With DFT (PBEsol), we obtain for antifluorite Li2Se [Fm-3m] a calculated band gap of 2.81 eV.